First-principles data

GAM run on AsP7Ta4 (P1) finished: energy of mixing ΔE_mix (reference states: TaP2 and TaAs2, both in space group C2/m) = 5.997 meV/atom